| Formula | System | Functional | Remark | ¹H isotropic hyperfine coupling constant [MHz] | Principal value of A(¹H) with the smallest magnitude [MHz] | Principal hyperfine parameter Aii of ¹H (second largest in magnitude) [MHz] | ¹H HFCC (largest-magnitude principal component) [MHz] |
|---|---|---|---|---|---|---|---|
| non-crystalline InGaZnO4 | H atom (neighbours Zn at 1.73 Å (which has 4 O); nearest O at 2.42 and 2.46 Å) with the most spin in its sphere at interstitial H (charge 0; as H on metal; nearest metals Zn at 1.7 Å, Zn at 2.7 Å, Zn at 2.8 Å, Ga at 2.9 Å and Zn at 3.0 Å) | r2SCAN meta-GGA | a learned potential made the glass; this form is never the stable one in HSE06 | 1036 | 1035 | 1036 | 1039 |
| Ga-Zn-O in the amorphous phase (Ga:Zn at. ratio 5:1) | H atom (neighbours Ga at 1.57 Å (which has 3 O); nearest O at 2.26 and 2.42 Å) at an O vacancy holding one H (charge 0; as H on metal; the missing O was bonded to 2 Ga and 1 Zn; nearest metals Ga at 1.7 Å, Ga at 1.8 Å, Zn at 2.4 Å, Ga at 2.9 Å and Ga at 3.1 Å) | r2SCAN meta-GGA | not checked against measurements; a learned potential made the glass; this form is never the stable one in HSE06 | 4.3 | 2.4 | 2.9 | 7.5 |